hexagonal CaZrSe2 (calcium zirconium selenide) [#194]; PBEsol; volume per atom 21.9 Å³ per atom
tetragonal Cu2ZnBr4 (copper zinc bromide) [#111], at a pressure of 1.5 GPa; PET-OMAD-S (machine-learned potential); volume per atom 23.2 Å³ per atom
trigonal KLiPdCl6 (potassium lithium palladium chloride) [#149]; r²SCAN; volume per atom 26.7 Å³ per atom
wurtzite Si0.5Ge0.5 [#186]; vdW-DF3-opt2; volume per atom 21.4 Å³ per atom
rhombohedral GePb9 [#160]; HISS; volume per atom 38.8 Å³ per atom
monoclinic YAgSe2 (yttrium silver selenide) [#10]; PBEsol; volume per atom 25.1 Å³ per atom
Al2BP3 [P3m1], at 6 GPa; AM05; volume per atom 16.7 Å³ per atom
cubic intermetallic NbCo2Cu [#225], (001) biaxial strain, ε = -0.75%; PBEsol; volume per atom 12.0 Å³ per atom